DFT results

Task: estimate the HSE06 (partly with r2SCAN force constants) + T-matrix and Boltzmann transport result for Al at an interstitial site (Alᵢ) in ZnInGaO₄ (zinc indium gallium oxide) in R3m (ordered approximant, net defect charge +3 e, 1×10²⁶ defects/m³, e-ph scattering omitted) (remark: the same calculation in r2SCAN missed its lab check on dopants that give free carriers; the defect's scattering is probably a little low; the real, disordered material conducts heat much less well).
Answer: mean phonon relaxation rate due to defect scattering at 0.5 THz 0.13 ns⁻¹, mean phonon relaxation rate due to defect scattering at 1 THz 2.6 ns⁻¹, mean phonon relaxation rate due to defect scattering at 1.5 THz 73 ns⁻¹, mean phonon relaxation rate due to defect scattering at 2 THz 96 ns⁻¹, mean phonon relaxation rate due to defect scattering at 3 THz 110 ns⁻¹ and mean phonon relaxation rate due to defect scattering at 4 THz 150 ns⁻¹

Task: estimate the r2SCAN + T-matrix and Boltzmann transport result for Ni on Si's site in 4H-SiC in P63mc (4H polytype, hexagonal (h) Si site, charge -2, 2 unpaired electrons, no free-carrier scattering, 1e20 defects/cm³) (remark: this method missed its lab check on dopants that give free carriers; the defect's scattering is probably a little low; leaves out scattering by the defect's spin or reorientation).
Answer: mean phonon relaxation rate due to defect scattering at 2 THz 0.69 ns⁻¹, mean phonon relaxation rate due to defect scattering at 3 THz 5.1 ns⁻¹, mean phonon relaxation rate due to defect scattering at 4 THz 43 ns⁻¹, mean phonon relaxation rate due to defect scattering at 6 THz 240 ns⁻¹, mean phonon relaxation rate due to defect scattering at 8 THz 110 ns⁻¹ and mean phonon relaxation rate due to defect scattering at 12 THz 100 ns⁻¹

Task: estimate the r2SCAN + T-matrix and Boltzmann transport result for P at an interstitial site (Pᵢ) in m-HfO₂ (q = +3, defect density 1×10²⁰ cm⁻³, without phonon-carrier scattering) (remark: this method missed its lab check on dopants that give free carriers; the defect's scattering is probably a little low; the host's anharmonic force constants fit less well than usual).
Answer: mean phonon relaxation rate due to defect scattering at 1.5 THz 6.8 ns⁻¹, mean phonon relaxation rate due to defect scattering at 2 THz 25 ns⁻¹, mean phonon relaxation rate due to defect scattering at 3 THz 110 ns⁻¹, mean phonon relaxation rate due to defect scattering at 4 THz 150 ns⁻¹, mean phonon relaxation rate due to defect scattering at 6 THz 160 ns⁻¹ and mean phonon relaxation rate due to defect scattering at 8 THz 200 ns⁻¹